DFT results

r2SCAN+rVV10 run on polar Pca2₁ phase of ZrO2 with 6.25 cat.% Sc and compensating vacancies on 1.56% of O sites, (001) film, +3% biaxial strain, Zr30Sc2O63 SQS cell, homogeneous polarization switching with polar and spacer layers interchanged (remark: not checked against measurements; the path passes a structure below both polar states; probably an upper bound) finished: ΔEsw (switching barrier) = 8.7 meV per formula unit
LAK run on cesium copper sulfide (CsCu4S3) (#123), structure optimized with r2SCAN finished: vF (Fermi-surface average) = 2.43 ×10⁵ m/s
transition-state theory on r2SCAN+rVV10 run on clean W(110), reaction MoO2Cl2 → MoO2Cl* + Cl* at a full inhibitor layer of dichlorodimethylsilane (bound by SiMe2Cl2 → SiC2H6* + 2 Cl*; 2.0 per nm²), in-plane cell area 1.48 nm², pressure of the gas 10 Pa (remark: not checked against measurements; the inhibitors move aside, over an unknown barrier; with estimated vibrations) finished: kB T² d ln k/dT for the reaction from the adsorbed state at 400 °C = 0.10 eV, log10 of the forward prefactor in s⁻¹ at 400 °C, with the adsorbed state as the initial state = 13.2, lg(k/s⁻¹) for the reaction starting from the adsorbed state, 400 °C = 12.5, log10 kr (reverse reaction, kr in s⁻¹) at 400 °C = 7.1, log10 of the reactive sticking coefficient at 400 °C = 0.0
r2SCAN+rVV10 run on antipolar orthorhombic (Pbca) HfO2 with Ba on 3.12% of the cation sites and compensating vacancies on 1.56% of the O sites, clamped to the polar phase's (001) plane at +3% biaxial strain, in its own lowest orientation, one quasi-random Hf31BaO63 cell finished: cell volume normalised by the number of cation sites = 34.19 Å3, average in-plane stress (positive = tensile, negative = compressive) = 9.7 GPa
r2SCAN+rVV10 run on parallel-stacked bilayer BN (Ab Bc registry), vertical pressure Pz = 0.5 GPa, site labels in bottom-up order, uppercase anions (remark: not checked against measurements) finished: vertical distance between the nearest atomic planes of adjacent layers = 3.247 angstrom, potential step (top vacuum minus bottom vacuum) = 129.3 mV, rigid-layer shear mode frequency = 38.7 cm⁻¹, ω_LBM (rigid layers) = 95.3 cm⁻¹, interlayer electrostatic potential difference (top minus bottom, averaged over each layer's atoms) = 126.1 mV, sheet density of electrons donated by the lower layer to the upper layer = -3.41 ×10¹² cm⁻²
rev-vdW-DF2 run on the reaction cyclo[CCHCHCHCHCH]* → cyclo[CCCHCHCHCH]* + H* on Al-terminated RuAl(100) (remark: this method missed its lab check) finished: ETS − EIS, with the adsorbed reactant as initial state = 1.25 eV
rev-vdW-DF2 run on Hf substituting for one Al atom in the outermost atomic layer of Al-terminated θ-CuAl2(001) (remark: this method missed its lab check on pure metals; run without spin, though it may be magnetic) finished: E_f(Hf_Al) with respect to solid Hf and Al = 0.29 eV, segregation energy ΔE_seg referenced to a like site 4.7 Å beneath the surface (negative values favour this site) = 0.61 eV
r²SCAN run on interstitial O in loosely packed, low-density amorphous InGaZnO4 (5.24 g/cm³), charge 0, as a peroxide ion, with O bonded to Zn at 2.11 Å, In at 2.21 Å, and O bonded to Ga at 1.90 Å, In at 2.25 Å (remark: a learned potential made the glass) finished: distance between the two bonded oxygen atoms = 1.498 angstrom, harmonic wavenumber of the highest localised defect vibration (host immobilised) = 841 cm⁻¹, Bader charge averaged over those O atoms = -0.71 e
HSE run on palladium indium phosphide (Pd5InP) (#123), structure optimized with r2SCAN finished: vF (Fermi-surface average) = 8.32 ×10⁵ m/s
DLPNO-CCSD(T)/CBS//B3LYP-D4 plus ωB97M-V/SMD solvation run on Si-Si bond breaking by H2O with the aid of F⁻(aq) for silicon modeled as a Si(OH)3-SiH3 cluster, 3 additional explicit water molecules, 1 M etchant, associative mechanism (remark: this method missed its lab check; the change with temperature is unreliable) finished: common logarithm of the transition-state theory (TST) rate per bond per second in 1 molar etchant at 80 °C = -0.9
DLPNO-CCSD(T)/CBS//B3LYP-D4 plus ωB97M-V/SMD solvation with no outer waters and a literature proton hydration energy run on dissociation of protonated C3H3NS in water (C3H4NS⁺ ⇌ C3H3NS + H⁺), ligand, in any protonation state: thiazole (remark: the same calculation in ωB97M-V/SMD missed its lab check; the method's mean absolute error on like measurements is 3.2 log units) finished: acid ionization constant (pK_a) at 25 °C = -0.5
RPBE//rev-vdW-DF2 run on the reaction H2* → 2 H* on Mo(110) precovered with 8.9 Cl per nm², 1.12 nm² cell (remark: it binds differently on the clean surface) finished: TS energy shift, covered minus clean surface, gas-referenced = 1.01 eV
r2SCAN on r2SCAN+rVV10 geometries run on Ir(111), with a quarter layer of O in fcc hollows (2×2), surface Ir atom (bonded to H and 9 Ir, and to Si of the adsorbate; 1.1 Å below the adsorbate-free surface's top heavy atom) beside reacted SiH4 (split into SiH2 (on Ir and O) and 2 × H (on Ir)), coverage 0.98 per nm² (remark: other products may be lower) finished: ground-state QTAIM charge of Ir = -0.49 e, Q_Bader of Ir (final state, incl. core-hole charge) = -0.61 e
DD-PBE0 on HSE06 geometries run on 4H-SiC (P63mc), interstitial Co, 4H polytype, charge +1, spin 1, about C3v symmetry, nucleus: Si with 4 C at 1.81 to 1.98 Å and 1 Co at 2.12 Å, 2.12 Å from the atom with the most spin, mean of 3 alike finished: integrated spin magnetization in the atom's Voronoi volume = 0.009 electrons
r²SCAN run on amorphous In-Ga-Zn oxide (In:Ga:Zn = 4:2:3), In atom (bonded to 6 O; 2.52 Å from the defect) at an O vacancy holding one H (charge -1; as H on metal; the missing O was bonded to 2 In and 2 Ga; nearest metals In at 1.5 Å, Zn at 1.7 Å, In at 2.3 Å, Ga at 2.8 Å and Ga at 3.7 Å) (remark: not checked against measurements; a learned potential made the glass; metals trap two of the electrons, and in HSE06 such forms are almost never as stable as charge +1; without the cell's charged background, about 0.2 eV higher per unit of positive charge; with the core hole its sign may differ) finished: In 1s XPS binding energy shift (initial-state approximation) referenced to the mean of all In sites in the defect-free film = -0.05 eV, In 1s binding energy shift in the initial-state approximation, relative to the same atom without the defect = 0.10 eV
r2SCAN with HSE06 band edges run on cubic SrTiO3 (Pm-3m), interstitial H (remark: a lower state may be missing) finished: highest stable charge state = 1 e, lowest stable net charge = 0.00 e
r2SCAN ΔSCF on r2SCAN+rVV10 geometries run on Si(100)-(2×1) slab with one NH2 at the same end of every dimer in a row and one H at the opposite end, O atom (bonded to 2 Si of the surface) of reacted MoO2Cl2 (split into Cl2MoO (on N) and O (on Si)), surface coverage 0.85 nm⁻² (remark: not checked against measurements; other products may be lower) finished: O 1s core-electron binding energy shift (ΔCEBE) relative to O bound to Mo in an isolated MoO2Cl2 molecule = -2.83 eV, O 1s binding-energy shift excluding final-state relaxation, relative to O bound to Mo in gaseous MoO2Cl2 = -1.64 eV, final-state contribution to the O 1s core-level shift relative to O bonded to Mo in gas-phase MoO2Cl2 = -1.19 eV
ωB97M-V//PBE0-D3(BJ) run on gas-phase reaction CH3CHCHCCH → CH3CHCCCH + H (remark: not checked against measurements) finished: molar reaction enthalpy at 298 K = 425.2 kJ/mol
RPBE run on pseudomorphic Pt overlayer on Rh(100) (remark: the same calculation in r2SCAN+rVV10 missed its lab check on wetting) finished: film growth energy per atom for ML 1 with unstrained bulk metal as the reference (negative sign = wetting) = -0.36 eV, differential formation energy per atom of monolayer 2 (reference: unstrained bulk metal) = 0.06 eV, differential formation energy per atom of monolayer 3 (reference: unstrained bulk metal) = 0.06 eV, excess surface energy of the monolayer-covered substrate over the bare substrate, bulk-metal reference = -0.77 J m⁻², first-layer binding energy per atom with respect to isolated gas-phase atoms (positive if bound) = 5.18 eV, overlayer-to-subsurface energy difference per atom, E_sub − E_surf, for the first ML capped by one substrate layer = 0.38 eV
PBE0-D3(BJ) run on gaseous SiMe3(NH2) finished: dipole moment μ = 0.71 D, HOMO level = -6.98 eV, computed HOMO-LUMO separation = 6.68 eV, ZPE = 358.1 kJ/mol, molar entropy under standard conditions of pressure, 298 K = 376 J/(mol K), harmonic wavenumber of the strongest infrared band = 903 cm⁻¹
ωB97M-V/SMD//B3LYP-D4 run on the first transition state in the aqueous cleavage of the Si-H bond of SiH(SiH3)2-H (a cluster model of silicon) by HF2⁻ with NH4⁺, 3 further explicit waters, etchant at 1 mol/L, its parts already together, associative path; at this point: Si-F forms and 2 H transfers finished: Si–H(leaving group) Wiberg bond index = 0.92, net atomic charge of the silicon centre from intrinsic atomic orbitals = 0.40 e, partial charge on the leaving hydrogen from intrinsic atomic orbital analysis = -0.15 e, Wiberg index of the developing Si···F bond = 0.18
ωB97M-V//ωB97X-D3(BJ) run on gas-phase ion-pair formation e⁻ + Ga(MeCp)Me2 → Ga(MeCp)Me⁺ + CH3⁻ + e⁻ (remark: not checked against measurements) finished: Eth (thermochemical, 0 K) = 8.28 eV
scalar-relativistic r2SCAN run on isolated system of one neutral titanium atom and one neutral technetium atom, lowest-energy electronic solution found, vs. two non-interacting atoms (remark: not checked against measurements; r2SCAN's free Ti atom has a configuration that isn't the lowest in CCSD(T); r2SCAN's free Tc atom has a configuration that isn't the lowest in CCSD(T)) finished: E_int at R = 0.9 Å = 168.2 eV, E_int at R = 1 Å = 97.08 eV, E_int at R = 1.1 Å = 55.48 eV, E_int at R = 1.2 Å = 30.28 eV, E_int at R = 1.3 Å = 14.87 eV, E_int at R = 1.4 Å = 5.673 eV
r2SCAN ΔSCF run on non-crystalline In–Ga–Zn oxide with [In]:[Ga]:[Zn] = 2:3:1, In atom (with a share of the trapped electrons; neighbours O at 2.11, 2.16 and 2.21 Å; nearest metal Ga at 2.68 Å; 3.5 Å from the defect) at interstitial H (charge -1; as a hydroxyl; nearest metals Ga at 2.4 Å, In at 2.6 Å, Ga at 2.6 Å, In at 3.0 Å and Zn at 3.1 Å) (remark: not checked against measurements; a learned potential made the glass; metals trap two of the electrons, and in HSE06 such forms are almost never as stable as charge +1; without the cell's charged background, about 0.2 eV higher per unit of positive charge) finished: In 3d XPS binding energy shift vs. the mean over In atoms in the defect-free film = -0.38 eV